DFT results

* tetragonal Ru3Ni2Al5 [P4/mmm]: rSCAN calculated band gap 0.0 eV
* tetragonal KCaAs [P4/nmm]: HSE06 calculated smallest direct gap 2.257 eV
* rhombohedral ordered Mg0.5Hg0.5O [R-3m], +1.2% strain applied along the [0001] axis: TASK calculated band gap 2.7 eV
* orthorhombic Sc6AlN7 [Immm], +1.6% (001) biaxial strain: PBEsol volume 11 Å³ per atom